Compound, Case, Method, Remark, "log10 relative uptake rate (Cl-terminated Si vs. HfO2, 250 °C, lower limit)", Upper bound on log10 of the ratio of the uptake rate on Cl-terminated Si to that on HfO2 at 250 °C
"Si(100)-(2×1), with one Cl on each dimer atom versus amorphous HfO2 with 6.7 OH per nm²", "initial uptake of MoO2Cl2 after the inhibitor (dimethylamino)trimethylsilane (100 Pa; a layer with a one-molecule gap in each cell wherever it stays), precursor at 10 Pa", transition-state theory on optB88-vdW//r2SCAN+rVV10 (no better than guessing on published processes), "r2SCAN+rVV10 missed its lab check on sticking probabilities; first steps on ideal surfaces, not a film's selectivity; one patch of a glass that a learned potential made; the limits are for a further step that takes 1 s or no time; this approach missed its lab check on selectivity", -13.8, -7.0